Compound  Space group  System  Functional  Result
Ge$_{2}$Bi$_{2}$Se$_{5}$  P-3m1  sheet, 1 layer thick  DFT-LDA  electron affinity (EA) 5.10 eV
VZrTeS$_{7}$  P1  -  DFT (PBEsol)  density 4.276 g cm⁻³; nearest-neighbor distance averaged over all atoms 2.301 angstrom; a-axis lattice constant 5.380 angstrom; b-axis lattice constant 5.680 angstrom; c-axis length 6.287 angstrom; average distance between Te and its 3 nearest neighbours 2.714 angstrom